DFT results

| compound | symmetry | method | mean interband ε2 from 800 to 2500 nm |
|---|---|---|---|
| TaRh6In5 | Cmmm | r2SCAN meta-GGA | 23 |